* Y–O bond cleavage in YCl2(H2O)-OY(OH)2(H2O) (a cluster model of Y2O3) by H2O2 in aqueous solution with the reagent's O–O bond left intact, with 3 extra explicit water molecules and 1 M etchant, route where the new group first attaches to the metal: ωB97M-V/C-PCM//B3LYP-D4 (remark: this method missed its lab check; the metal has fewer neighbors than in many solids, so may react far more easily than its film; the metal may hold too few waters; ωB97M-V's barriers on metals are below measured ones; forms with a further bridge, which can be much lower, were left out) common logarithm of the transition-state theory (TST) rate per bond per second in 1 molar etchant at 25 °C 2.5
* the aqueous cleavage of the Si-N bond of Si(OSiH3)3-NHSiH3 (a cluster model of silicon oxynitride) by H2F3⁻, 3 further explicit waters, etchant at 1 mol/L, associative path: PBE0-D3(BJ)/SMD//B3LYP-D4 (remark: this method missed its lab check; the change with temperature is unreliable; ωB97M-V's Si-N barriers are far below those from measured etch rates) common logarithm of the transition-state theory (TST) rate per bond per second in 1 molar etchant at 80 °C 2.1
* the aqueous cleavage of the Ge-O bond of Ge(OH)-OGeOH (a cluster model of GeO) by OH⁻, 3 further explicit waters, etchant at 1 mol/L, associative path: PBE0-D3(BJ)/SMD//B3LYP-D4 (remark: this method missed its lab check; the change with temperature is unreliable) common logarithm of the transition-state theory (TST) rate per bond per second in 1 molar etchant at 80 °C 2.5
* H2O2-induced oxidation in water of the In–As linkage in an In(OH)2(H2O)–AsH2 cluster representing InAs, multistep oxidation in 1 M etchant with 3 extra explicit solvent waters: ωB97M-V/SMD//B3LYP-D4 (remark: this method missed its lab check; the change with temperature is unreliable; probably too high, as this functional overestimates saddles with a long O-O bond; the metal has fewer neighbors than in many solids, so may react far more easily than its film; the metal may hold too few waters; ωB97M-V's barriers on metals are below measured ones) common logarithm of the transition-state theory (TST) rate per bond per second in 1 molar etchant at 80 °C -4.5
* aqueous cleavage of the Si-O bond of Si(OH)3-OH by water (helped by H2PO4⁻), associative pathway, 3 additional explicit waters, etchant concentration 1 mol/L: r2SCAN-D4/SMD//B3LYP-D4 (remark: this method missed its lab check; the change with temperature is unreliable) common logarithm of the transition-state theory (TST) rate per bond per second in 1 molar etchant at 80 °C 3.5, common logarithm of the transition-state theory (TST) rate per bond per second in 1 molar etchant at 160 °C 3.5
* the aqueous cleavage of the Hf-O bond of HfF3-OSi(OH)3 (a cluster model of a silicate of Hf) by OH⁻, 3 further explicit waters, etchant at 1 mol/L, hydrolysis: PBE0-D3(BJ)/SMD//B3LYP-D4 (remark: this method missed its lab check; the change with temperature is unreliable; the metal has fewer neighbors than in many solids, so may react far more easily than its film; the metal may hold too few waters; ωB97M-V's barriers on metals are below measured ones; forms with a further bridge, which can be much lower, were left out) common logarithm of the transition-state theory (TST) rate per bond per second in 1 molar etchant at 80 °C 6.2
* SiGe etching by aqueous HF2⁻ plus NH4⁺ (cluster Si(GeH3)2(OH)-GeH3, Si-Ge bond broken), associative mechanism, 3 additional explicit waters, preformed etchant complex at 1 mol/L: ωB97M-V/C-PCM//B3LYP-D4 (remark: this method missed its lab check; the change with temperature is unreliable; ωB97M-V's barriers for Ge and SiGe are far above those from measured etch rates) common logarithm of the transition-state theory (TST) rate per bond per second with 1 molar pre-associated etchant at 80 °C 1.7
* oxidation of the Ge–Si linkage in the SiGe model compound GeH(SiH3)2–SiH3 with AcOOH in H2O, 3 extra explicit waters, c(etchant) = 1 mol/L, oxidation in one step: r2SCAN-D4/SMD//B3LYP-D4 (remark: this method missed its lab check; ωB97M-V's barriers for Ge and SiGe are far above those from measured etch rates) common logarithm of the transition-state theory (TST) rate per bond per second in 1 molar etchant at 25 °C 1.1
* the aqueous cleavage of the Si-O bond of Si(OH)2F-OSi(OH)3 (a cluster model of SiO2) by HF2⁻, 1 further explicit water, etchant at 1 mol/L, associative path: r2SCAN-D4/SMD//B3LYP-D4 (remark: this method missed its lab check; the change with temperature is unreliable; with so few waters the barrier may be far off) common logarithm of the transition-state theory (TST) rate per bond per second in 1 molar etchant at 80 °C 7.2
* reaction of the NH2O⁻ anion with Ge(SiH3)2(OH)–SiH3 (model compound for SiGe) that cleaves the Ge–Si linkage in water, associative pathway, 3 additional explicit waters, etchant concentration 1 mol/L: LC-ωPBE-D3(BJ)/SMD//B3LYP-D4 (remark: this method missed its lab check; the change with temperature is unreliable; ωB97M-V's barriers for Ge and SiGe are far above those from measured etch rates) common logarithm of the transition-state theory (TST) rate per bond per second in 1 molar etchant at 80 °C -3.9
* oxidative reaction of CH3C(O)OOH with the Si–Si linkage of the silicon model cluster SiF3–SiH(SiH3)2 in aqueous medium, multistep oxidation in 1 M etchant with 3 extra explicit solvent waters: ωB97M-V/C-PCM//B3LYP-D4 (remark: this method missed its lab check; the change with temperature is unreliable) common logarithm of the transition-state theory (TST) rate per bond per second in 1 molar etchant at 80 °C 1.9
* the aqueous cleavage of the Ta-O bond of TaO(OH)2-OTaO(OH)2 (a cluster model of Ta2O5) by OH⁻, 1 further explicit water, etchant at 1 mol/L, hydrolysis: r2SCAN-D4/SMD//B3LYP-D4 (remark: this method missed its lab check; the change with temperature is unreliable; the metal has fewer neighbors than in many solids, so may react far more easily than its film; the metal may hold too few waters; with so few waters the barrier may be far off; ωB97M-V's barriers on metals are below measured ones; forms with a further bridge, which can be much lower, were left out) common logarithm of the transition-state theory (TST) rate per bond per second in 1 molar etchant at 80 °C 6.4
* Si–Si bond scission by OH⁻ in water for the silicon model cluster SiH2(SiH3)–SiH3, etchant at 1 mol/L, no additional explicit waters, associative path: r2SCAN-D4/SMD//B3LYP-D4 (remark: this method missed its lab check; the change with temperature is unreliable; with so few waters the barrier may be far off) common logarithm of the transition-state theory (TST) rate per bond per second in 1 molar etchant at 80 °C 8.2
* the aqueous cleavage of the Si-O bond of Si(OSiH3)2F-OSiH3 (a cluster model of SiO2) by water (helped by acetic acid), 3 further explicit waters, etchant at 1 mol/L, associative path: PBE0-D3(BJ)/SMD//B3LYP-D4 (remark: this method missed its lab check; the change with temperature is unreliable) common logarithm of the transition-state theory (TST) rate per bond per second in 1 molar etchant at 80 °C 1.9
* Si-Br scission by OH⁻ (aq., Si(SiH3)3-Br cluster for post-halogen-etch Si), reactants plus 3 explicit H2O, etchant conc. 1 M, direct non-adduct route: LC-ωPBE-D3(BJ)/SMD//B3LYP-D4 (remark: this method missed its lab check; the change with temperature is unreliable; rough, as its top isn't a saddle) common logarithm of the transition-state theory (TST) rate per bond per second in 1 molar etchant at 80 °C 6.4
* aqueous oxidation of the Si-Si bond of SiH(OH)2-SiH3 (a silicon cluster model) by H2O2 with F⁻, 3 extra explicit H2O, preassociated etchant at 1 mol/L, multistep oxidation: LC-ωPBE-D3(BJ)/SMD//B3LYP-D4 (remark: this method missed its lab check; the change with temperature is unreliable) common logarithm of the transition-state theory (TST) rate per bond per second with 1 molar pre-associated etchant at 80 °C -0.8
* combined attack of HF and H3O⁺ on an AlF2(H2O)-NHAl(OH)2(H2O) cluster representing AlN with Al–N bond rupture in aqueous medium, reactants plus 3 explicit H2O, preformed etchant complex conc. 1 M, incoming group attaches to the metal first: ωB97M-V/C-PCM//B3LYP-D4 (remark: this method missed its lab check; the change with temperature is unreliable; the metal has fewer neighbors than in many solids, so may react far more easily than its film; the metal may hold too few waters; ωB97M-V's barriers on metals are below measured ones; forms with a further bridge, which can be much lower, were left out) common logarithm of the transition-state theory (TST) rate per bond per second with 1 molar pre-associated etchant at 80 °C 7.3
* aqueous-phase rupture of the Hf–N linkage in Hf(OH)3-NH2, a molecular model of surface-oxidised hafnium nitride, by HF together with H3O⁺, reactants plus 3 explicit H2O, preformed etchant complex conc. 1 M, incoming group attaches to the metal first: PBE0-D3(BJ)/SMD//B3LYP-D4 (remark: this method missed its lab check; the change with temperature is unreliable; the metal has fewer neighbors than in many solids, so may react far more easily than its film; the metal may hold too few waters; ωB97M-V's barriers on metals are below measured ones) common logarithm of the transition-state theory (TST) rate per bond per second with 1 molar pre-associated etchant at 80 °C 6.1
* reaction of the OH⁻ anion with SiH(GeH3)F–GeH3 (model compound for SiGe) that cleaves the Si–Ge linkage in water, associative pathway, 3 additional explicit waters, etchant concentration 1 mol/L: ωB97M-V/C-PCM//B3LYP-D4 (remark: this method missed its lab check; the change with temperature is unreliable; ωB97M-V's barriers for Ge and SiGe are far above those from measured etch rates) common logarithm of the transition-state theory (TST) rate per bond per second in 1 molar etchant at 80 °C 7.0
* the aqueous cleavage of the Si-Si bond of Si(SiH3)2(OH)-SiH3 (a cluster model of silicon) by OH⁻, no further explicit waters, etchant at 1 mol/L, associative path: DLPNO-CCSD(T)/CBS//B3LYP-D4 plus ωB97M-V/SMD solvation (remark: this method missed its lab check; the change with temperature is unreliable; with so few waters the barrier may be far off) common logarithm of the transition-state theory (TST) rate per bond per second in 1 molar etchant at 80 °C 2.9
* reaction of HBr with Al(OH)2(H2O)–NHAl(OH)2(H2O) (model compound for AlN) that cleaves the Al–N linkage in aqueous solution, reactants plus 3 explicit H2O, preformed etchant complex conc. 1 M, incoming group attaches to the metal first: PBE0-D3(BJ)/SMD//B3LYP-D4 (remark: this method missed its lab check; the change with temperature is unreliable; the metal has fewer neighbors than in many solids, so may react far more easily than its film; the metal may hold too few waters; ωB97M-V's barriers on metals are below measured ones; forms with a further bridge, which can be much lower, were left out) common logarithm of the transition-state theory (TST) rate per bond per second with 1 molar pre-associated etchant at 80 °C 1.6
* Ta-O scission by HOAc (aqueous, Ta2O5 modeled as the cluster TaO(OH)2-OTaO(OH)2), with 3 extra explicit water molecules and 1 M etchant, route where the new group first attaches to the metal: PBE0-D3(BJ)/SMD//B3LYP-D4 (remark: this method missed its lab check; the change with temperature is unreliable; the metal has fewer neighbors than in many solids, so may react far more easily than its film; the metal may hold too few waters; ωB97M-V's barriers on metals are below measured ones; forms with a further bridge, which can be much lower, were left out) common logarithm of the transition-state theory (TST) rate per bond per second in 1 molar etchant at 80 °C 5.7
* scission of the Si–Si bond in the Si native oxide model cluster SiH(OSiH3)(SiH3)-SiH3 by aqueous HF2⁻, associative pathway, 3 additional explicit waters, etchant concentration 1 mol/L: r2SCAN-D4/SMD//B3LYP-D4 (remark: this method missed its lab check; the change with temperature is unreliable) common logarithm of the transition-state theory (TST) rate per bond per second in 1 molar etchant at 80 °C 1.1
* the aqueous cleavage of the Si-Ge bond of SiH2(GeH3)-GeH3 (a cluster model of SiGe) by HF2⁻, 1 further explicit water, etchant at 1 mol/L, associative path: r2SCAN-D4/SMD//B3LYP-D4 (remark: this method missed its lab check; the change with temperature is unreliable; a lower path may exist; with so few waters the barrier may be far off; ωB97M-V's barriers for Ge and SiGe are far above those from measured etch rates) common logarithm of the transition-state theory (TST) rate per bond per second in 1 molar etchant at 80 °C -1.3
* the aqueous oxidation of the Ge-H bond of GeH(SiH3)2-H (a cluster model of SiGe) by HO2⁻, 3 further explicit waters, etchant at 1 mol/L, one-step oxidation: ωB97M-V/C-PCM//B3LYP-D4 (remark: this method missed its lab check; the change with temperature is unreliable; probably too high, as this functional overestimates saddles with a long O-O bond; ωB97M-V's barriers for Ge and SiGe are far above those from measured etch rates) common logarithm of the transition-state theory (TST) rate per bond per second in 1 molar etchant at 80 °C -9.4
* reaction of HCl with Ga(OH)F(H2O)–OGa(OH)2(H2O) (model compound for Ga2O3) that cleaves the Ga–O linkage in aqueous solution, reactants plus 3 explicit H2O, preformed etchant complex conc. 1 M, incoming group attaches to the metal first: PBE0-D3(BJ)/SMD//B3LYP-D4 (remark: this method missed its lab check; the metal has fewer neighbors than in many solids, so may react far more easily than its film; the metal may hold too few waters; ωB97M-V's barriers on metals are below measured ones; forms with a further bridge, which can be much lower, were left out) common logarithm of the transition-state theory (TST) rate per bond per second with 1 molar pre-associated etchant at 25 °C 4.6
* aqueous cleavage of the Ge-O bond of GeH2(GeH3)-OH (a cluster model of germanium) by water, 3 additional explicit water molecules, pure water, associative mechanism: PBE0-D3(BJ)/SMD//B3LYP-D4 (remark: this method missed its lab check; the change with temperature is unreliable) base-10 logarithm of the per-bond Eyring rate (s⁻¹) in neat water at 80 °C -2.8, base-10 logarithm of the per-bond Eyring rate (s⁻¹) in neat water at 160 °C -1.3
* Si-Si bond oxidation by H2O2 in water (silicon cluster model SiF3-SiH(SiH3)2), multistep oxidation in 1 M etchant with 3 extra explicit solvent waters: ωB97M-V/C-PCM//B3LYP-D4 (remark: this method missed its lab check; the change with temperature is unreliable) common logarithm of the transition-state theory (TST) rate per bond per second in 1 molar etchant at 80 °C 0.7
* attack of aqueous F⁻, accompanied by NH4⁺, that breaks the Si–Si bond of the Si cluster model SiH2(OH)-SiH3, associative mechanism, 3 additional explicit waters, preformed etchant complex at 1 mol/L: DLPNO-CCSD(T)/CBS//B3LYP-D4 plus ωB97M-V/SMD solvation (remark: this method missed its lab check; the change with temperature is unreliable) common logarithm of the transition-state theory (TST) rate per bond per second with 1 molar pre-associated etchant at 80 °C 1.9
* reaction of the OH⁻ anion with WO2(OH)–OWO2OH (model compound for WO3) that cleaves the W–O linkage in water, 4 additional explicit water molecules, 1 M etchant, hydrolysis: ωB97M-V/C-PCM//B3LYP-D4 (remark: this method missed its lab check; the change with temperature is unreliable; the metal has fewer neighbors than in many solids, so may react far more easily than its film; the metal may hold too few waters; ωB97M-V's barriers on metals are below measured ones; forms with a further bridge, which can be much lower, were left out) common logarithm of the transition-state theory (TST) rate per bond per second in 1 molar etchant at 80 °C 7.9
* the aqueous cleavage of the Ta-O bond of TaO(OH)2-OTaO(OH)2 (a cluster model of Ta2O5) by water, 4 further explicit waters, in pure water, hydrolysis: LC-ωPBE-D3(BJ)/SMD//B3LYP-D4 (remark: this method missed its lab check; the change with temperature is unreliable; the metal has fewer neighbors than in many solids, so may react far more easily than its film; the metal may hold too few waters; ωB97M-V's barriers on metals are below measured ones; forms with a further bridge, which can be much lower, were left out) base-10 logarithm of the per-bond Eyring rate (s⁻¹) in neat water at 80 °C 3.0, base-10 logarithm of the per-bond Eyring rate (s⁻¹) in neat water at 160 °C 4.7
* the aqueous oxidation of the Ge-Si bond of Ge(OH)-Si at a corner of a ten-atom cage cut from silicon and capped with H, as on a (111) face, with Si elsewhere (a cluster model of SiGe) by HO2⁻, 3 further explicit waters, etchant at 1 mol/L, multistep oxidation: ωB97M-V/C-PCM//B3LYP-D4 (remark: this method missed its lab check; the change with temperature is unreliable; ωB97M-V's barriers for Ge and SiGe are far above those from measured etch rates) common logarithm of the transition-state theory (TST) rate per bond per second in 1 molar etchant at 80 °C 7.6